PBE0@PBE predicts that wurtzite ZnS (space group P63mc) has a calculated direct band gap of 4.212 eV. When it is measured, the band gap is 3.89 eV (2H).